1. 2H-aluminum nitride, S_N–Hf_Al, charge +1, spin 1/2, about Cs symmetry, nucleus: Al with 3 N at 1.85 to 1.86 Å and 1 S at 2.21 Å, 3.75 Å from the atom with the most spin, mean of 2 alike: HSE06 (remark: the isotropic part lacks core polarization) isotropic component of the aluminum-27 hyperfine interaction 9.24 MHz, ²⁷Al anisotropic hyperfine constant b (A∥ = a + 2b) 1.12 MHz
2. Ru(0001), with a quarter layer of O in hcp hollows (2×2), band of the umbrella of CH3 bonded to Pt (2 modes per cell) at the reacting site after the step Pt(MeCp)Me3 → Pt(MeCp)Me2* + Me*, 1.0 nm² cell: rev-vdW-DF2 (remark: not checked against measurements; the product may have lower forms) out-of-plane IR intensity per cell 0.4 km/mol
3. I-substituted SnO2 (P42/mnm, O-site dopant fraction x = 3.12%, N_I = 1.7×10²¹ cm⁻³), periodic array of neutral dopants, at the undoped r2SCAN lattice, site symmetry m, no spin-orbit coupling: LAK on r²SCAN geometries (remark: not checked against measurements; the host is distorted throughout the cell; another form is close in energy, and other methods may prefer it) E_F − E_CBM of the pure host at equal electron concentration with a homogeneous compensating background charge 1.542 eV
4. wurtzite gallium nitride, V_N–Ge_Ga, net spin 1 μB at charge +1 and 0 μB at charge 0: DD-r²SCAN + one-dimensional multiphonon theory with HSE06 coupling (remark: other routes probably dominate; such values missed their lab check badly, and real capture can be far faster) direct multiphonon-emission cross section for conduction-band electron capture at room temperature, q = +1 3.3e-15 cm²
5. an O vacancy near the interface of HfO2 on GaN(0001), 1.5 Å into the amorphous HfO2 from interface 2, the N face, (000-1), of GaN against HfO2, at a site bonded to 3 Hf: HSE06 (remark: one site in one model; the glass itself may hold the carrier; a nearby site is lower; a lower state of another sort isn't counted; the defect moves or rebonds away from this site; a lower structure may be missing; this method missed its lab check) thermodynamic charge transition level ε(+2/+1) referenced to the GaN valence band maximum 0.29 eV, energy from the +2/+1 defect transition level up to the GaN CBM 2.92 eV, +2/+1 CTL referenced to the VBM of amorphous HfO2 1.05 eV, E_C − E_t (+2/+1, a-HfO2) 4.50 eV
6. amorphous In-Ga oxide (In:Ga = 2:1), Ga atom (bonded to 5 O; 3.58 Å from the defect) at interstitial H (charge -1; as H on metal; nearest metals In at 1.9 Å, In at 2.3 Å, Ga at 3.0 Å, Ga at 3.1 Å and In at 3.2 Å): r²SCAN (remark: not checked against measurements; a learned potential made the glass; usually not the lowest form at this charge; without the cell's charged background, about 0.2 eV higher per unit of positive charge; with the core hole its sign may differ) initial-state contribution to the Ga 1s binding energy shift from the average over Ga atoms in the defect-free film -0.49 eV, initial-state Ga 1s core-level shift (CLS) from the same atom's binding energy in the pristine structure -0.15 eV
7. monoclinic HfO2 (P21/c), In on Hf's site next to a vacancy of O, in its lowest form at each charge: DD-r²SCAN (remark: not checked against measurements) V_rel (q = -1, E_F = VBM) 1.3 Å³, relaxation volume in charge state -1 with the Fermi level at the conduction band minimum 0.0 Å³, linear strain dependence of the formation energy under in-plane biaxial tension on (001), defect charge -1, Fermi level pinned at the valence band edge -3 meV/%, dE^f/dε under [100] uniaxial tension, charge state -1, E_F = E_V -17 meV/%
8. [Mn(SO4)(OH)(H2O)4]⁻ dissolved in water, distorted octahedral, sextet, ligand bound by 1 sulfuryl O; ligand, in any protonation state: sulfate: ωB97M-V/SMD//B3LYP-D4 with no outer waters q_IAO(Mn) 1.43 e, q_IAO(SO4 ligand) -1.70 e, mean q_IAO per H₂O ligand 0.01 e, partial charge on the hydroxide ligand from intrinsic atomic orbital analysis -0.74 e, intrinsic atomic orbital (IAO) charge of the most positive hydrogen 0.428 e, Mn spin population 4.79
9. the aqueous reaction HF + SiH2F(SiH3) → SiHF2(SiH3) + H2, undissociated molecules at 1 mol/L in pure water, no explicit solvent: ωB97M-V/C-PCM//B3LYP-D4 (remark: checked against only a few measurements) ΔG of reaction (25 °C) -113.0 kJ/mol
10. alpha-alumina (R-3c, No. 167), Zr_Al–Ca_Al, in its lowest form at each charge: r²SCAN (remark: not checked against measurements) V_rel (q = 0) 22.8 Å³, biaxial strain coefficient of the formation energy, (001) plane, tensile strain positive, charge state q = 0 -693 meV/%, strain coefficient of the formation energy for uniaxial stress along [100], tension positive, charge state q = 0 -244 meV/%
11. Sc(acac)3 adsorbed on Al/Sc-terminated Al3Sc(111) precovered with 10.3 Sc per nm², 2.03 nm² cell, acac: acetylacetonate: r²SCAN+rVV10//rev-vdW-DF2 (remark: the same calculation in rev-vdW-DF2 missed its lab check on clean surfaces; the surface itself rearranges; may include the slab's own magnetism; it may split as it lands; it binds differently on the clean surface) change in E_ads with respect to the pristine surface (positive = less strongly bound) -9.07 eV
12. O-site N in amorphous In-Zn mixed oxide ([In]:[Zn] = 5:1), mean over 5 sites with 4 In around the defect's anion, Fermi level at the conduction band minimum, against ½N2 and ½O2: HSE06 (remark: a learned potential made the glass; not checked against measurements, and a related check on crystals missed) formation energy at charge -1 4.45 eV